substrate-free HfO₂ film 8 cation layers thick, cut parallel to the (110) plane of the monoclinic P21/c crystal, equilibrium in-plane lattice, per-area values based on the as-cut area, adsorbate-free
functional: r2SCAN+rVV10
remark: not checked against measurements; the k-mesh can miss a band edge
χ (bulk CBM, two-surface average): 1.69 eV

a free-standing (001) film of 10 cation layers cut from rutile (P42/mnm) TiO2, 2×2 cell, with 2 H2O taken up on each face per 84 Å² cell
functional: one-shot HSE06 on r2SCAN+rVV10 orbitals and geometries
remark: not checked against measurements; sensitive to the arrangement of H; one-shot gaps come out too wide in this compound; the k-mesh can miss a band edge
χ (bulk CBM, two-surface average): 3.92 eV

substrate-free Hf₀.₅Zr₀.₅O₂ film with a thickness of 8 cation layers, cut parallel to the (101) plane of the polar Pca21 crystal, polar c axis, alternating Hf and Zr planes, under +1.5% biaxial strain, clean surfaces
functional: r2SCAN+rVV10
remark: not checked against measurements; it may have no barrier to the lower form; only metastable; the k-mesh can miss a band edge
EA (bulk band edge, positive polar face): 1.25 eV
electron affinity from the bulk CBM at the negative polar surface: 2.89 eV

substrate-free ZrO₂ film 8 cation layers thick, cut parallel to the (011) plane of the monoclinic P21/c crystal, surface loading of 1 HCl for every 38 Å² of each face
functional: r2SCAN+rVV10
remark: not checked against measurements; sensitive to the arrangement of H; the k-mesh can miss a band edge
χ (bulk CBM, two-surface average): 3.86 eV